Relaxed structures from a DFT study of Zn2SnO4 (P4122) with Cl on 3.12% of the O sites (1.5×10²¹ cm⁻³); periodic array of neutral dopants, site beside 3 Zn and 1 Sn, at the undoped r2SCAN lattice

They can include metastable forms, forms that only their symmetry keeps from distorting, and reference structures, such as a clean host or a free molecule. Many lattices were held, and may come from another functional.

A doped cell (1 Cl, 31 O, 8 Sn and 16 Zn atoms), relaxed in r2SCAN on the undoped crystal's lattice:
56
Lattice="6.133 6.133 0 -6.133 6.133 0 0 6.133 8.6148" pbc="T T T"
O -1.634 6.131 0.044
O -1.59 2.883 0.068
O 4.681 6.095 0.056
O -1.548 9.035 0.081
Cl 1.468 9.322 0.163
Zn 1.557 4.554 1.095
Zn 1.546 11.272 1.488
O 3.221 7.676 2.05
O -0.055 1.564 2.087
Sn -1.442 3.07 2.15
O -2.922 7.705 2.055
O -0.07 7.673 2.098
O -0.077 4.582 2.182
Zn -1.41 6.146 2.183
Sn -1.415 9.203 2.157
O -2.912 10.702 2.213
Zn -1.391 12.292 2.212
O -2.9 4.614 2.302
O -0.092 10.753 2.327
Zn -4.564 7.682 3.197
Zn 1.56 7.703 3.219
O -1.593 9.342 4.229
O 4.569 9.335 4.225
Zn 0.003 4.812 4.251
O -1.563 6.098 4.282
O -4.556 9.348 4.266
Sn -3.062 10.863 4.278
O -1.566 12.229 4.287
O 1.568 6.093 4.353
O 1.59 9.344 4.39
Sn 3.095 10.835 4.368
Zn -0.019 10.889 4.372
O 1.576 12.213 4.364
Zn -1.544 7.712 5.38
Zn -1.581 13.838 5.388
O -6.069 10.671 6.33
O -3.246 10.651 6.343
Sn 1.408 15.282 6.268
O 0.043 10.693 6.425
O 2.926 10.691 6.419
Zn 1.37 6.109 6.466
O 0.054 7.684 6.52
O 2.919 7.705 6.533
Sn 1.421 9.187 6.452
Zn 1.374 12.237 6.46
O 0.053 13.806 6.54
O 2.908 13.845 6.561
Zn 4.627 10.64 7.508
Zn -1.61 10.661 7.513
O 1.581 9.086 8.525
Zn 0.018 7.572 8.611
O 1.574 12.317 8.56
O -4.574 12.402 8.566
Zn -0.073 13.456 8.607
Sn 3.188 13.532 8.589
Sn -3.053 13.737 8.592

A doped cell (1 Cl, 31 O, 8 Sn and 16 Zn atoms), relaxed in r2SCAN on the undoped crystal's lattice:
56
Lattice="6.133 6.133 0 -6.133 6.133 0 0 6.133 8.6148" pbc="T T T"
Zn 0.019 1.369 0.012
Sn -3.058 7.554 0.01
Sn 3.097 7.558 0.024
O -1.574 2.94 0.057
O -1.54 6.196 0.106
O 4.585 6.176 0.052
O -1.556 9.038 0.101
Zn 0.062 7.466 0.21
Zn 1.551 4.546 1.08
Zn 1.547 10.719 1.092
O -0.052 1.576 2.094
Sn -1.412 3.096 2.112
O -2.935 7.707 2.09
O 3.212 7.726 2.083
Zn -1.35 12.253 2.114
O -2.934 4.571 2.214
O -0.047 4.593 2.226
Zn -1.427 6.136 2.202
O -0.077 7.691 2.181
Sn -1.443 9.205 2.168
O -2.943 10.674 2.206
O -0.05 10.691 2.231
Zn -4.585 7.691 3.245
Zn 1.55 7.694 3.232
O -1.578 9.348 4.238
O 4.528 9.357 4.175
O -1.603 12.187 4.156
Zn -0.001 4.744 4.322
O -1.567 6.059 4.279
Sn -3.085 10.817 4.262
Sn 3.05 10.833 4.28
Zn -0.009 10.913 4.327
O 1.573 6.084 4.372
O -4.555 9.338 4.428
O 1.589 9.32 4.402
O 1.569 12.21 4.388
Zn 4.007 7.688 4.996
Zn -1.566 7.692 5.366
O 2.97 10.636 6.375
O -6.042 10.699 6.42
O 0.092 10.738 6.406
O -3.118 10.759 6.366
Cl -0.224 13.741 6.375
Zn 1.332 6.168 6.457
O 0.006 7.707 6.531
O 2.832 7.685 6.539
Sn 1.388 9.194 6.474
Sn -4.555 9.321 6.514
Zn 1.602 12.16 6.508
O 2.908 13.838 6.555
Zn 4.606 10.673 7.554
Zn -1.5 10.751 7.556
O 1.574 9.049 8.538
O -4.561 12.31 8.555
O 1.583 12.317 8.563
O 1.556 15.164 8.552
